{"compound": "AlN", "system": "Ir-on-Al substitution, charge 0, spin 1, about C3v symmetry, nucleus: Al with 4 N at 1.88 to 1.91 Å, 2.96 Å from the atom with the most spin, mean of 3 alike", "method": "DD-PBE0 on HSE06 geometries", "²⁷Al quadrupolar coupling constant [MHz]": -2.45, "Voronoi spin population of the atom [electrons]": 0.002}